According to r2SCAN ΔSCF on r2SCAN+rVV10 geometries, an S atom (bonded to H and C, and to Hf of the surface) of intact adsorbed EtSH on fluorinated monoclinic HfO2(-111), with 18.3 F per nm² (coverage 0.76 per nm²) (remark: not checked against measurements; the surface is metastable, as it has a lower form; a bond of the surface opens) has a S 2p3/2 core-level shift (CLS) referenced to S bonded to H and C in gas-phase C2H5SH of 0.64 eV, an initial-state part of the S 2p3/2 shift (relative to S bonded to H and C in gaseous EtSH) of 2.12 eV and a final-state (screening) part of the S 2p3/2 shift (relative to S bonded to H and C in gaseous EtSH) of -1.48 eV.

According to HSE06, Cr on In's site in bixbyite In2O3 [Ia-3] (charge +1, spin 1, on the In site with 6 O at a mean 2.19 Å, about C2 symmetry, nucleus: In with 6 O at 2.13 to 2.26 Å, 3.33 Å from the atom with the most spin, mean of 2 alike) (remark: the isotropic part lacks core polarization) has a ¹¹⁵In isotropic hyperfine constant of 44.6 MHz and a ¹¹⁵In anisotropic HF coupling A_aniso (A∥ = A_iso + 2A_aniso) of 1.71 MHz.

According to r2SCAN, the vacancy-vacancy pair (V_{O}–V_{O}) in low quartz (O2Si) (charge state +2) (remark: the vacancy's electrons may be shared out unevenly) has a Bader charge of one Si atom 5.3 Å from the defect center of 3.21 e, a Bader charge of one O atom 5.3 Å from the defect center of -1.61 e, a Bader charge of one Si atom 5.4 Å from the defect center of 3.22 e and a Bader charge of one O atom 5.8 Å from the defect center of -1.60 e.

According to ωB97M-V//ωB97X-D3(BJ), gaseous NiI (name: nickel monoiodide) (remark: not checked against measurements; the double hybrid and the other functionals disagree; includes a large, rough spin-orbit shift) has a vertical ionization potential of 8.59 eV.